First-principles data

half-monolayer (2×1) phase of O in triply coordinated sites on Mo(110), surface Mo atom (bonded to O and 10 Mo, and to Cl of the adsorbate; 1.1 Å below the adsorbate-free surface's top heavy atom) beside intact adsorbed SiMe3Cl, coverage = 0.89/nm2
functional: RPBE ΔSCF on r2SCAN+rVV10 geometries
remark: its lab check passed, but had no case like this; at best metastable, as a reacted form is lower
Mo 3d5/2 core-level binding energy relative to EF (calibrated against one experimental peak): 228.07 eV
Mo 3d5/2 CLS relative to the substrate component: 0.17 eV